Simulation summary

At the GGA-PBEsol level, the (11-20) surface of BaCaAs2 (P-6m2) (14.2 Å film) shows a surface energy γ of 0.78 J/m^2.
According to r2SCAN+D3(BJ)-ATM, a (11-20)-oriented surface of lanthanum lutetium scandium oxide La2LuScO6 (P-6m2) (film 3.8 angstroms in thickness) has a surface energy γ of 1.13 J/m^2.
According to vdW-DF, the (110) surface of antifluorite Li2S (Fm-3m) (4.0 Å film) (remark: doubtful: it includes the strain energy of another functional's geometry) has a surface energy γ of 0.64 J/m^2.
At the HSE level, a (10-11)-oriented surface of osmium thallium oxide OsTlO3 (R-3) (film 9.0 angstroms in thickness) (remark: doubtful: it includes the strain energy of another functional's geometry) shows a surface energy γ of 0.14 J/m^2.
At the PET-OMat-S (machine-learned potential) level, a (010)-oriented surface of Ba-Cu-Ga compound BaCu2Ga5 (Immm) (film 14.2 angstroms in thickness) shows a surface energy γ of 0.76 J/m^2.
According to GGA-PBEsol, the (100) surface of BaSr2Pd2 (Cmc21) (4.5 Å film) has a surface energy γ of 0.56 J/m^2.
According to r2SCAN+SOC, a (110)-oriented surface of gold copper germanide Au3Cu2Ge (P4/mmm) (film 6.6 angstroms in thickness) (remark: doubtful: it includes the strain energy of another functional's geometry) has a surface energy γ of 0.97 J/m^2.
According to r2SCAN+D3(BJ), a (100)-oriented surface of strontium iridium oxide Sr2IrO3 (Immm) (film 3.6 angstroms in thickness) has a surface energy γ of 1.20 J/m^2.